## SrPdAg4 (P-6m2)
LDA (VWN) results
calculated band gap: 0.00 eV

## tetragonal EuSi₂ (I4/mmm)
HSE12s results
D(E) averaged from about 0.2 eV below to about 0.2 eV above EF: 0.375 states/eV per atom
spin polarization near the Fermi level: 6.12 %
largest on-site spin moment: 6.949 μB

## InN (F-43m), -3% biaxial strain in the (110) plane
r2SCAN results
strain energy per atom: 21.91 meV atom⁻¹
mean in-plane stress (negative in compression): -7.477 GPa

## orthorhombic Y₂MnCo₂ (Immm)
PBEsol results
lattice parameter a: 3.907 Å
lattice parameter b: 5.188 Å
lattice constant c: 8.430 Å
ρ: 6.815 g cm⁻³
mean NN distance: 2.564 Å

## β-GaS (P63/mmc), +2.25% shear strain between [1-100] and [11-20]
HSE06+D3 results
mean NN distance: 2.320 Å
minimum first-shell coordination distance d_min of S: 2.320 Å
longest S bond length in the first coordination shell: 2.335 Å

## L12 Pt₃In
r2SCAN+SOC results
D(E) averaged from about 0.2 eV below to about 0.2 eV above EF: 0.694 states/eV per atom
Fermi-surface average of vF: 3.597 10⁵ m/s

## trigonal TiMoSSe₃ (P3m1), (0001) in-plane biaxial strain of +1.6%
r2SCAN results
calculated band gap: 0.00 eV

## monoclinic GaAlB₂N₄ (Cm)
PBEsol results
conduction-band effective mass: 0.44 m₀

## Sr2ScSbO6 (I4/m), -0.8% biaxial strain in the (110) plane
DD-r2SCANH results
calculated band gap: 6.99 eV

## chalcopyrite AgInS2 (I-42d), -1.5% biaxial strain in the (001) plane
PBEsol results
calculated band gap: 0.29 eV
observed: unstrained AgInS2 (chalcopyrite, I-42d): band gap = 1.87 eV (direct)

## tetragonal BeCu₂I₄ (I-42m)
MACE-MPA-0 (machine-learned potential) results
heat of formation: -0.47 eV atom⁻¹

## stannite Cu₂HgSiTe₄
PBEsol results
atomic volume: 27.3 Å3/atom